LAK ΔSCF on r2SCAN geometries run on amorphous mixed oxide of indium, gallium and zinc in the atomic proportions 1:4:1, O atom (of a hydroxyl; neighbours Ga at 1.97 Å (which has 4 O), Ga at 2.04 Å (4 O), Zn at 2.09 Å (4 O); H at 1.002 Å; 1.0 Å from the defect) at interstitial H (charge -1; as a hydroxyl; nearest metals Ga at 2.3 Å, Zn at 2.6 Å, Ga at 2.6 Å, In at 2.8 Å and Zn at 2.9 Å) (remark: a learned potential made the glass; metals trap two of the electrons, and in HSE06 such forms are almost never as stable as charge +1; includes a lasting rearrangement of the glass; without the cell's charged background, about 0.2 eV higher per unit of positive charge) finished: oxygen 1s core-level binding energy minus its mean value in the film without defects = 1.95 eV
CCSD(T)//ωB97X-D3(BJ) run on homogeneous gas-phase protolytic reaction between WF₅I and HI producing WF₄I₂ and HF (remark: the same calculation in ωB97M-V missed its lab check on transition metals' reaction enthalpies) finished: ΔH_rxn at 298 K = 32.5 kJ mol⁻¹
r2SCAN+rVV10 run on a free-standing (110) film of 8 cation layers cut from monoclinic (P21/c) Hf0.5Zr0.5O2, Hf and Zr in alternate planes, with 3 HCl taken up on each face per 38 Å² cell (remark: not checked against measurements; sensitive to the arrangement of H) finished: mean bond length of Cl bound to 1 cation (at the face with the higher vacuum level) = 2.50 Å, mean Bader charge of Cl bound to 1 cation (at the face with the higher vacuum level) = -0.66 e, mean d(M–Cl_2c) on the higher-E_vac face = 2.56 angstrom, average Bader charge of 2-fold cation-coordinated chlorine at the higher-vacuum-level surface = -0.67 e, mean d(M–O_3c) on the higher-E_vac face = 2.08 angstrom, average Bader charge of 3-fold cation-coordinated oxygen at the higher-vacuum-level surface = -1.29 e
r2SCAN+rVV10 run on α-cristobalite SiO₂(101) surface with 4.9 single silanol groups per nm², band of the O-H stretch of hydrogen-bonded OH bonded to Si (one mode per cell) at the reacting site after the step O-HfBr3* + NH3 → O-HfBr2(NH2)* + HBr (earlier: HfBr4 binds at O-H and loses Br as HBr), cell area 1.6 nm² (remark: such values missed their lab check in r2SCAN+rVV10; the product may have lower forms) finished: harm. freq. = 3120 1/cm, harmonic band position after H → D exchange = 2280 1/cm
HSE06 run on monoclinic hafnium oxide (P2₁/c), In–vacancy complex (In_Hf–v_O), most favourable atomic arrangement for each defect charge (remark: not checked against measurements) finished: relaxation volume ΔV_rel of the +1 charge state, Fermi energy at the valence band edge = 1.7 Å3, V_rel (q = +1, E_F = CBM) = 1.8 Å3, dΔE_f/dε for (001) in-plane biaxial strain (positive in tension), q = +1, ε_F = 0 at the VBM = 2 meV/%, strain derivative of the defect formation energy under uniaxial tension along [100], charge state +1, Fermi level at the VBM = 9 meV/%
r2SCAN + T-matrix and Boltzmann transport run on zinc-blende gallium arsenide, W replacing Ga (W_Ga), charge-neutral paramagnetic centers with 1 unpaired electron, N_def = 1×10^20 cm^-3 (remark: this method missed its lab check; leaves out scattering by the defect's spin or reorientation; rough, as the forces aren't linear in the displacement; the force constants are rough; sensitive to a small gap between the defect's levels) finished: lattice thermal conductivity (LTC) at T = 200 K = 35.0 W/m·K, lattice thermal conductivity (LTC) at T = 400 K = 20.0 W/m·K, lattice thermal conductivity (LTC) at T = 600 K = 14.0 W/m·K
LAK on r2SCAN geometries run on a-GaZnO (Ga:Zn = 1:2), Zn atom (bonded to 4 O at 1.93 to 2.09 Å), pristine structure from quench run 5 (remark: such values missed their lab check; a learned potential made the glass) finished: C_Q (e²qQ/h) of ⁶⁷Zn = -23.6 MHz
r²SCAN run on C dangling bond (backed by three C, a C on a Si site of the top layer) with added NH2 near the interface of SiO2 on the polar faces of 4H-SiC (model 4), 1.1 Å from the SiO₂/4H-SiC(0001) Si-face interface (interface 1), on the 4H-SiC side (remark: one site in one model; shallow levels aren't counted; a lower structure may be missing; the defect moves or rebonds away from this site; its depth differs with its charge) finished: stable charge state at the VBM of 4H-SiC = 1 e, stable charge state for E_F at the 4H-SiC conduction band minimum = 0.00 e